Q: What does r²SCAN give for rhombohedral Sc2NiZn3 (R-3m, #166)?
A: The electrons per atom (filled shells, Sc 3d) is 2.1, the band centre from the Fermi level (filled shells, Sc 3d) is -1.66 eV, the electrons per atom (filled shells, Ni 3d) is 8.9, the band centre from the Fermi level (filled shells, Ni 3d) is -1.81 eV, the electrons per atom (filled shells, Zn 3d) is 9.9 and the band centre from the Fermi level (filled shells, Zn 3d) is -7.36 eV.

Q: What does r²SCAN give for ThCoC2 (Amm2)?
A: The electrons per atom (filled shells, Th 6d) is 2.4, the band centre from the Fermi level (filled shells, Th 6d) is -3.87 eV, the electrons per atom (filled shells, Th 5f) is 0.6, the band centre from the Fermi level (filled shells, Th 5f) is -2.55 eV, the electrons per atom (filled shells, Co 3d) is 7.7 and the band centre from the Fermi level (filled shells, Co 3d) is -2.17 eV.

Q: What does r²SCAN give for orthorhombic IrGa2Sn (Cmcm, #63)?
A: The electrons per atom (filled shells, Ir 5d) is 8.1, the band centre from the Fermi level (filled shells, Ir 5d) is -3.23 eV, the electrons per atom (filled shells, Ga 4s) is 1.1, the band centre from the Fermi level (filled shells, Ga 4s) is -6.57 eV, the electrons per atom (filled shells, Ga 4p) is 2.1 and the band centre from the Fermi level (filled shells, Ga 4p) is -4.14 eV.

Q: What does r²SCAN+U give for BiNiCrO5 (P-1)?
A: The electrons per atom (filled shells, Bi 6s) is 1.7, the band centre from the valence band top (filled shells, Bi 6s) is -9.45 eV, the electrons per atom (filled shells, Bi 6p) is 1.4, the band centre from the valence band top (filled shells, Bi 6p) is -4.78 eV, the electrons per atom (filled shells, Ni 3d) is 8.2 and the band centre from the valence band top (filled shells, Ni 3d) is -3.66 eV.

Task: estimate the r²SCAN result for orthorhombic LaSi3N5 (P212121, #19).
Answer: electrons per atom (filled shells, N 2p) 4.5 and band centre from the valence band top (filled shells, N 2p) -3.13 eV

Task: estimate the r²SCAN result for Ba2RhNbO6 (Fm-3m).
Answer: electrons per atom (filled shells, Ba 5p) 5.9, band centre from the valence band top (filled shells, Ba 5p) -11.44 eV, electrons per atom (filled shells, Rh 4d) 7.2, band centre from the valence band top (filled shells, Rh 4d) -2.59 eV, electrons per atom (filled shells, Nb 4d) 2.7 and band centre from the valence band top (filled shells, Nb 4d) -4.73 eV

Task: estimate the r²SCAN+rVV10 result for ScGeTe3 (P21/m).
Answer: electrons per atom (filled shells, Sc 3d) 1.7, band centre from the Fermi level (filled shells, Sc 3d) -1.93 eV, electrons per atom (filled shells, Ge 4s) 1.7, band centre from the Fermi level (filled shells, Ge 4s) -7.65 eV, electrons per atom (filled shells, Ge 4p) 2.3 and electrons per atom (filled shells, Te 5s) 1.8

Q: What does r²SCAN+rVV10 give for monoclinic KHgSbS3 (C2/c, #15)?
A: The electrons per atom (filled shells, K 3p) is 6.0, the band centre from the valence band top (filled shells, K 3p) is -13.06 eV, the electrons per atom (filled shells, Hg 5d) is 9.9, the band centre from the valence band top (filled shells, Hg 5d) is -6.17 eV, the electrons per atom (filled shells, Sb 5s) is 1.7 and the band centre from the valence band top (filled shells, Sb 5s) is -8.42 eV.

Task: estimate the r²SCAN+U result for ordered inverse spinel manganese orthotitanate.
Answer: electrons per atom (filled shells, Mn 3d) 5.2, band centre from the valence band top (filled shells, Mn 3d) -2.85 eV, electrons per atom (filled shells, Ti 3d) 1.9, band centre from the valence band top (filled shells, Ti 3d) -4.87 eV, electrons per atom (filled shells, O 2p) 5.1 and band centre from the valence band top (filled shells, O 2p) -4.21 eV

Q: What does r²SCAN+rVV10 give for trigonal NaLiTeCl6 (P-31c, #163)?
A: The electrons per atom (filled shells, Te 5s) is 2.0, the band centre from the valence band top (filled shells, Te 5s) is -10.26 eV, the electrons per atom (filled shells, Te 5p) is 2.6, the electrons per atom (filled shells, Cl 3p) is 5.5 and the band centre from the valence band top (filled shells, Cl 3p) is -1.87 eV.

Q: What does r²SCAN give for orthorhombic Ru5PdGa6 (Immm, #71)?
A: The electrons per atom (filled shells, Ru 4d) is 7.5, the band centre from the Fermi level (filled shells, Ru 4d) is -2.02 eV, the electrons per atom (filled shells, Pd 4d) is 9.2, the band centre from the Fermi level (filled shells, Pd 4d) is -3.61 eV, the electrons per atom (filled shells, Ga 4s) is 0.9 and the band centre from the Fermi level (filled shells, Ga 4s) is -7.50 eV.

Task: estimate the r²SCAN+rVV10 result for monoclinic RbTlGeS3 (C2/m, #12).
Answer: electrons per atom (filled shells, Rb 4p) 6.0, band centre from the valence band top (filled shells, Rb 4p) -10.27 eV, electrons per atom (filled shells, Tl 6s) 1.9, band centre from the valence band top (filled shells, Tl 6s) -3.83 eV, electrons per atom (filled shells, Tl 6p) 0.9 and electrons per atom (filled shells, Ge 4s) 1.2

Q: What does r²SCAN give for trigonal Y3MgAl2 (P-3m1, #164)?
A: The electrons per atom (filled shells, Y 4d) is 2.3, the band centre from the Fermi level (filled shells, Y 4d) is -1.64 eV, the electrons per atom (filled shells, Al 3p) is 2.4 and the band centre from the Fermi level (filled shells, Al 3p) is -1.90 eV.

Task: estimate the r²SCAN result for trigonal La3Ga2AlO9 (P-3m1, #164).
Answer: electrons per atom (filled shells, Ga 4p) 0.7, band centre from the valence band top (filled shells, Ga 4p) -3.84 eV, electrons per atom (filled shells, Al 3p) 0.6, band centre from the valence band top (filled shells, Al 3p) -3.71 eV, electrons per atom (filled shells, O 2p) 4.9 and band centre from the valence band top (filled shells, O 2p) -1.99 eV

Q: What does r²SCAN+rVV10 give for monoclinic C14H11NO3 (P21, #4)?
A: The electrons per atom (filled shells, N 2p) is 1.9 and the band centre from the valence band top (filled shells, N 2p) is -7.81 eV.

Q: What does r²SCAN give for rhombohedral YSc2AlS6 (R3, #146)?
A: The electrons per atom (filled shells, Y 4d) is 1.7, the electrons per atom (filled shells, Sc 3d) is 1.5, the electrons per atom (filled shells, Al 3p) is 1.7, the electrons per atom (filled shells, S 3p) is 4.8 and the band centre from the valence band top (filled shells, S 3p) is -2.02 eV.

Task: estimate the r²SCAN+rVV10 result for tetragonal Ga2TeS2 (I41md, #109).
Answer: electrons per atom (filled shells, Ga 4s) 1.0, band centre from the valence band top (filled shells, Ga 4s) -7.04 eV, electrons per atom (filled shells, Ga 4p) 1.7, electrons per atom (filled shells, Te 5s) 1.7, band centre from the valence band top (filled shells, Te 5s) -10.02 eV and electrons per atom (filled shells, Te 5p) 4.3

Q: What does r²SCAN give for trigonal AgWSbO6 (P-31c, #163)?
A: The electrons per atom (filled shells, Ag 4d) is 9.9, the band centre from the valence band top (filled shells, Ag 4d) is -1.19 eV, the electrons per atom (filled shells, W 5d) is 3.0, the band centre from the valence band top (filled shells, W 5d) is -5.56 eV, the electrons per atom (filled shells, Sb 5s) is 0.7 and the band centre from the valence band top (filled shells, Sb 5s) is -9.09 eV.

Q: What does r²SCAN+rVV10 give for orthorhombic BiPaCl2F6 (Pmmn, #59)?
A: The electrons per atom (filled shells, Pa 5f) is 1.3, the band centre from the valence band top (filled shells, Pa 5f) is -3.74 eV, the electrons per atom (filled shells, Cl 3p) is 5.4, the band centre from the valence band top (filled shells, Cl 3p) is -0.69 eV, the electrons per atom (filled shells, F 2p) is 5.4 and the band centre from the valence band top (filled shells, F 2p) is -3.76 eV.

Q: What does r²SCAN give for orthorhombic KMnUS3 (Cmcm, #63)?
A: The electrons per atom (filled shells, K 3p) is 6.0, the band centre from the Fermi level (filled shells, K 3p) is -15.04 eV, the electrons per atom (filled shells, Mn 3d) is 5.4, the band centre from the Fermi level (filled shells, Mn 3d) is -3.45 eV, the electrons per atom (filled shells, U 6d) is 2.3 and the electrons per atom (filled shells, U 5f) is 3.0.

Task: estimate the r²SCAN result for tetragonal NiZnAl4 (I41/amd, #141).
Answer: electrons per atom (filled shells, Ni 3d) 8.9, band centre from the Fermi level (filled shells, Ni 3d) -2.50 eV, electrons per atom (filled shells, Zn 3d) 9.9, band centre from the Fermi level (filled shells, Zn 3d) -8.10 eV, electrons per atom (filled shells, Al 3p) 2.3 and band centre from the Fermi level (filled shells, Al 3p) -3.57 eV

Q: What does r²SCAN give for tetragonal MnNi2Ir (P4/mmm, #123)?
A: The electrons per atom (filled shells, Mn 3d) is 5.6, the band centre from the Fermi level (filled shells, Mn 3d) is -2.67 eV, the electrons per atom (filled shells, Ni 3d) is 8.8, the band centre from the Fermi level (filled shells, Ni 3d) is -2.07 eV, the electrons per atom (filled shells, Ir 5d) is 8.1 and the band centre from the Fermi level (filled shells, Ir 5d) is -3.14 eV.

Task: estimate the r²SCAN result for tetragonal NaPbBrF2 (P4mm, #99).
Answer: electrons per atom (filled shells, F 2p) 5.7 and band centre from the valence band top (filled shells, F 2p) -2.98 eV

Q: What does r²SCAN give for orthorhombic Ti8VSn2 (Immm, #71)?
A: The electrons per atom (filled shells, Sn 5p) is 3.3 and the band centre from the Fermi level (filled shells, Sn 5p) is -3.11 eV.